Simulation summary

Crystal; Space group; Method; Calculated energy band gap [eV]
Rb2ZrAs2; P-4m2; HSE06 with spin-orbit coupling; 1.12
Si31C33; P-43m; HSE06; 2.22